Simulation summary

We ran RPBE on Mg diffusion in fcc Cu (bulk) (remark: the same calculation in r2SCAN missed its lab check) and found that its energy difference between substitutional Mg and the most stable state of Mg there is 0.00 eV and its relative energy of the substitutional Mg–vacancy pair on Cu sites, referenced to the most stable Mg state there is 0.89 eV. We ran PBEsol on Mg diffusion along the Ir(111)/O-terminated α-quartz SiO2(0001) coincidence interface (matched at 13:4 surface cells, rotated by 13.9°, SiO2 strained by -0.4% and -0.4%) (remark: the same calculation in r2SCAN missed its lab check; an idealized interface) and found that its energy difference between substitutional Mg and the most stable state of Mg there is 0.00 eV and its relative energy of the substitutional Mg–vacancy pair on Ir sites, referenced to the most stable Mg state there is 0.23 eV.